HSE06 ΔSCF predicts that a Si atom (bonded to 3 O at 1.63 to 1.64 Å and 1 Si at 2.43 Å; 1.4 Å into the amorphous SiO2 from the interface) in a stack of SiO2 on Si(001) under 1.5% biaxial compression (remark: atoms' shifts narrowly missed their lab check; one small model of the interface; the frozen core made Si's shifts 12% too large in test molecules; includes this model's interface dipole) has a core-level Si 2p binding-energy shift (relative to the mean line inside the Si) of 3.12 eV.

PBEsol ΔSCF on HSE06 geometries gives a Si atom (bonded to 4 N at 1.66 to 1.76 Å; 6.0 Å into the amorphous Si3N4 from the interface) in a stack of Si3N4 with an overlayer of SiO2 (remark: atoms' shifts narrowly missed their lab check; one small model of the interface; the frozen core made Si's shifts 12% too large in test molecules) a core-level Si 2p binding-energy shift (relative to the mean line inside the amorphous Si3N4) of 0.01 eV, an initial-state part of the Si 2p shift (relative to the mean line inside the amorphous Si3N4) of -0.03 eV and a final-state (screening) part of the Si 2p shift (relative to the mean line inside the amorphous Si3N4) of 0.04 eV.

HSE06 ΔSCF gives a Si atom (bonded to 3 O at 1.61 to 1.65 Å and 1 Si at 2.42 Å; 1.4 Å from the defect's centre; 5.1 Å into the amorphous SiO2 from the interface at the Ga face (0001) of GaN) at an O vacancy (charge 0; 4.4 Å into the amorphous SiO2 from the interface at the Ga face (0001) of GaN) in a stack of SiO2 on the polar planes of GaN (remark: atoms' shifts narrowly missed their lab check; one small model of the interface; the frozen core made Si's shifts 12% too large in test molecules) a core-level Si 2p binding-energy shift (relative to the mean line inside the amorphous SiO2 without the defect) of -0.69 eV.

HSE06 ΔSCF on r2SCAN geometries predicts that the Sb-As pair (Sb(Si)–As(Si)) in diamond cubic Si (charge 0, atom: Si with 3 Si at 2.35 Å and 1 As at 2.36 Å, 2.4 Å from the defect) (remark: such values missed their lab check; one k-point can split like atoms by about 0.3 eV; the frozen core may make Si's shifts 10 to 20% too large) has a core-level Si 2p binding-energy shift (relative to the perfect crystal) of 0.22 eV.

HSE06 ΔSCF gives a Si atom (bonded to 4 O at 1.57 to 1.76 Å; 2.6 Å from the defect's centre; 5.4 Å into the amorphous SiO2 from the interface at the C face (000-1) of 4H-SiC) at an O vacancy (charge +2; 3.8 Å into the amorphous SiO2 from the interface at the C face (000-1) of 4H-SiC) in a stack of SiO2 on the polar faces of 4H-SiC (remark: atoms' shifts narrowly missed their lab check; one small model of the interface; atoms move off their sites; the frozen core made Si's shifts 12% too large in test molecules; includes this model's interface dipole) a core-level Si 2p binding-energy shift (relative to the mean line inside the 4H-SiC without the defect) of 4.74 eV.

HSE06 ΔSCF on r2SCAN geometries predicts that N on the Si site (N(Si)) in beta-Si3N4 (space group P6_3/m, No. 176) (charge -1, atom: Si with 4 N at 1.63 to 1.78 Å, 2.9 Å from the defect) (remark: such values missed their lab check; the frozen core may make Si's shifts 10 to 20% too large) has a core-level Si 2p binding-energy shift (relative to the perfect crystal) of -1.54 eV.

PBEsol ΔSCF on r2SCAN geometries gives interstitial Ru (Ru(i)) in 4H-SiC (4H polytype, charge +2, atom: Si with 4 C at 1.77 to 2.01 Å and 1 Ru at 2.16 Å, 2.2 Å from the defect) (remark: such values missed their lab check; the frozen core may make Si's shifts 10 to 20% too large) a core-level Si 2p binding-energy shift (relative to the same site in the perfect crystal) of 1.31 eV and a core-level Si 2p binding-energy shift (relative to the mean over Si's sites in the perfect crystal) of 1.33 eV.

r2SCAN ΔSCF on HSE06 geometries gives a Si atom (bonded to 1 O at 1.60 Å and 3 N at 1.69 to 1.89 Å; 0.0 Å from the defect's centre; 1.4 Å into the amorphous Si4O5N2 from the interface) at a Si dangling bond (backed by two N and one O) (charge +1; 1.4 Å into the amorphous Si4O5N2 from the interface) in a stack of Si4O5N2-covered Si(001) (remark: atoms' shifts narrowly missed their lab check; one small model of the interface; the frozen core made Si's shifts 12% too large in test molecules; includes this model's interface dipole) a core-level Si 2p binding-energy shift (relative to the mean line inside the Si without the defect) of 4.20 eV.

PBEsol ΔSCF on HSE06 geometries gives a Si atom (bonded to 4 O at 1.60 to 1.63 Å; 2.4 Å into the amorphous SiO2 from the SiO2/HfO2 interface nearest the channel's upper face) in a stack of Al-doped HfO2/SiO2 on Si(001) (remark: atoms' shifts narrowly missed their lab check; one small model of the interface; the frozen core made Si's shifts 12% too large in test molecules; includes this model's interface dipole) a core-level Si 2p binding-energy shift (relative to the mean line inside the Si) of 3.25 eV, an initial-state part of the Si 2p shift (relative to the mean line inside the Si) of 1.10 eV and a final-state (screening) part of the Si 2p shift (relative to the mean line inside the Si) of 2.15 eV.

r2SCAN ΔSCF on HSE06 geometries predicts that a Si atom (bonded to 2 Si at 2.33 to 2.34 Å and 2 Ge at 2.38 Å; 8.7 Å into the Si0.75Ge0.25 from the interface) in a stack of nitrided SiO2 on Si0.75Ge0.25(110) strained to Si (remark: atoms' shifts narrowly missed their lab check; one small model of the interface; the frozen core made Si's shifts 12% too large in test molecules) has a core-level Si 2p binding-energy shift (relative to the mean line inside the Si0.75Ge0.25) of 0.01 eV.

r2SCAN ΔSCF on HSE06 geometries gives a Si atom (bonded to 3 O at 1.63 to 1.71 Å and 1 Al at 2.39 Å; 1.5 Å from the defect's centre; 0.3 Å into the amorphous Al2O3 from the interface) at an O vacancy (charge 0; 0.6 Å into the amorphous Al2O3 from the interface) in a stack of a-Al2O3/a-SiO2 stack (remark: atoms' shifts narrowly missed their lab check; one small model of the interface; the frozen core made Si's shifts 12% too large in test molecules) a core-level Si 2p binding-energy shift (relative to the same atom without the defect) of -0.96 eV.

PBEsol ΔSCF on HSE06 geometries gives a Si atom (bonded to 4 O at 1.60 to 1.62 Å; 6.0 Å into the amorphous SiO2 from the interface) in a stack of SiO2/Si0.5Ge0.5(001) with the substrate at its relaxed lattice constant (remark: atoms' shifts narrowly missed their lab check; one small model of the interface; the alloy is an ordered stand-in; the frozen core made Si's shifts 12% too large in test molecules; includes this model's interface dipole) a core-level Si 2p binding-energy shift (relative to the mean line inside the Si0.5Ge0.5) of 3.83 eV, an initial-state part of the Si 2p shift (relative to the mean line inside the Si0.5Ge0.5) of 1.37 eV and a final-state (screening) part of the Si 2p shift (relative to the mean line inside the Si0.5Ge0.5) of 2.46 eV.